Computed values

the reaction RuO4* → RuO3* + O* on Ru(0001) / rev-vdW-DF2 (remark: it probably has a faster way to split; the saddle is mainly another motion than the bond's breaking; further bonds break past the saddle) / d(Ru–O) at the transition state for the bond being cleaved 2.11 Å / magnitude of the imaginary frequency at the transition state in the rigid-slab approximation 59 cm^-1 / Bader charge on the adsorbate in the transition state (net) -2.20 e / zero-point vibrational energy correction to the forward reaction barrier 0.00 eV
the reaction RuO(OH)* → RuO* + OH* on Ru/Si-terminated CsCl-type RuSi(110) / rev-vdW-DF2 / d(Ru–O) at the transition state for the bond being cleaved 2.78 Å / magnitude of the imaginary frequency at the transition state in the rigid-slab approximation 63 cm^-1 / Bader charge on the adsorbate in the transition state (net) -1.93 e / zero-point vibrational energy correction to the forward reaction barrier -0.03 eV